Simulation summary

1. PdWS4 (space group Imma): DFT (PBEsol) DOS within ~0.4 eV of EF 0.535 states/eV per atom
2. TaTi₃Si₄ (tantalum titanium silicide) (space group Pmmm), -0.8% biaxial strain in the (001) plane: DFT (r2SCAN) longest Ti–X distance (X = first-shell neighbor) 2.912 Å, strain along the (001) plane normal 0.752 %
3. GeSSe (space group P2/m): PET-OMat-S (machine-learned potential) (remark: doubtful: it includes the strain energy of another functional's geometry) ΔEf -0.14 eV per atom
4. intermetallic NaIn₃ (space group Pm3̄m): DFT (PBEsol) longitudinal sound velocity vl (polycrystalline) 2.978 km/s, transverse elastic wave velocity in the polycrystal 1.524 km/s, Debye temperature from elastic constants 175.2 K
5. RbNaPb₂Cl₆ (rubidium sodium lead chloride) (space group P4/mmm): DFT (LDA) effective mass of electrons 0.60 m_e
6. CrTiCN (space group Cm), +2.4% uniaxial strain along [010]: DFT (PBE) atomic volume 9.4 A^3/atom
7. CdInScO₄ (cadmium indium scandium oxide) (space group R3m): SevenNet-l3i5 (machine-learned potential) modulus of rigidity (Hill average) 37.37 GPa, Young's modulus (Voigt–Reuss–Hill average) 102.4 GPa, C11 192.5 GPa, C12 120.2 GPa, C13 86.54 GPa, C33 212.8 GPa
8. In4Se3S (space group P3m1): PBE+D3 calculated band gap Eg 0.38 eV
9. Ga₄NP₃ (space group P4̄m2): DFT (r2SCAN) (remark: without LO-TO splitting) highest Γ-point phonon frequency 482 cm-1
10. Si₂COS (space group Cc): DFT (PBEsol) orientationally averaged effective hole mass (harmonic average) 1.634 m_e
11. BaTaO₃ (barium tantalum oxide) (space group Pm3̄m): BLYP atomic volume 14.5 A^3/atom
12. HFeSe₂ (space group P1̄): DFT (PBEsol) ΔEf -0.10 eV per atom
13. In₂GaAlN₄ (indium gallium aluminum nitride) (space group Pm), +2% uniaxial strain along [001]: HSE06@PBE calculated band gap Eg 1.67 eV
14. intermetallic NiPd (space group Pm3̄m): DFT (PBE) (remark: without LO-TO splitting) highest Γ-point phonon frequency 210 cm-1
15. Li₂GaAlGe₂ (lithium gallium aluminum germanide) (space group R3m): SevenNet-l3i5+D3(BJ) (machine-learned potential) lowest Γ-point phonon frequency excluding acoustic modes (imaginary reported as negative) 74.88 cm-1
16. Hg2STe (space group R-3m), at 3 GPa: AM05 atomic volume 22.9 A^3/atom
17. Mo4S4SeTe3 (space group P3m1), +1% biaxial strain in the (0001) plane, other dimensions held: rev-vdW-DF2 mean nearest-neighbor separation 2.519 Å, d_min(S–first shell) 2.432 Å, longest S–X distance (X = first-shell neighbor) 2.446 Å
18. HfSiC₂ (space group P6₃mc), -1.6% biaxial strain in the (0001) plane: hybrid DFT (HSE06) calculated lowest direct band-gap energy E_dir 1.437 eV
19. Li₄H₄SeSO₁₀ (space group P1), -0.5% uniaxial strain along [100]: DFT (PBEsol) calculated band gap Eg 4.30 eV
20. Hf₂N₂S (space group P6₃/mmc), -4.5% biaxial strain in the (0001) plane, other dimensions held: r2SCAN+rVV10 calculated band gap Eg 1.23 eV
21. GeTi₂O₆ (space group C222): HSEsol calculated band gap Eg 5.28 eV
22. 6H-ZnSe (space group P6₃mc), started as P63mc: vdW-DF2 relative energy vs. the wurtzite polymorph 0.04 meV/atom
23. Mn₆InSb (manganese indium antimonide) (space group P6̄m2), spins ferromagnetic: DFT (PBE) DOS within ~0.2 eV of EF 0.898 states/eV per atom, spin polarization P close to the Fermi level -1.37 %, largest on-site spin moment 1.768 Bohr magnetons
24. InAl2Sb2As (space group Imm2): HSE06@PBE calculated band gap Eg 1.40 eV